DFT (r2SCAN) gives cubic Fe<sub>3</sub>PtO (space group Pm-3m, cubic) an incompressibility K of 148 GPa.
DFT (r2SCAN) gives monoclinic Sr<sub>4</sub>AlNbO<sub>8</sub> (space group P2<sub>1</sub>/c, monoclinic) an incompressibility K of 97.7 GPa.